hexagonal Ti3SiC2 (space group No. 194), H trapped at a vacancy of C by PBEsol on rescaled r2SCAN geometries (remark: not checked against measurements) → log₁₀ cv for 50% H trapping at 100 °C (cv in vacancies per host atom) -16.8, log₁₀ cv for 50% H trapping at 400 °C (cv in vacancies per host atom) -9.4, log₁₀ cv for 50% H trapping at 800 °C (cv in vacancies per host atom) -5.9